DFT results

crystal, symmetry, case, theory, remark, result
SnGeN2, Ima2, "(010) surface, 7.8 Å film", DFT-PBEsol, doubtful: it includes the strain energy of another functional's geometry, specific surface energy 1.12 J m-2
trigonal Sn2SeS3, P-3m1, "2D form, 3 layers", vdW-DF-cx, -, calculated E_gap 1.15 eV
orthorhombic indium gallium sulfide (InGaS2), Pmn21, "(100) face, 9.4 Å film", DFT-PBE, doubtful: it includes the strain energy of another functional's geometry, specific surface energy 0.48 J m-2
gallium(III) arsenide, -, "As_i^{0} defect, 32-atom cell", DFT-PBEsol, -, maximum host-atom displacement 1.326 Å
(001) CrB-type tantalum monoboride surface, -, 7.9 Å film, WC, doubtful: it includes the strain energy of another functional's geometry, specific surface energy 3.75 J m-2
tetragonal copper titanium sulfide (Cu4TiS4), I-42m, "(001) face, 16.0 Å film", DFT-PBE, -, ionization energy 5.57 eV
cubic Cd4Te3Se, P-43m, "Bi_Se defect, 1 in 4", DFT-PBE, doubtful: it includes the strain energy of another functional's geometry, substitution energy E_sub 2.12 eV
MgSn2Br6, P-31m, -, PET-MAD-S 1.6+D3(BJ) (machine-learned potential), -, single-crystal elastic constant C44 19.51 GPa; VRH Poisson's ratio 0.336; longitudinal wave velocity of the polycrystalline aggregate 3.332 km/s; polycrystalline shear wave velocity 1.656 km/s; Debye temperature from elastic constants 176.1 K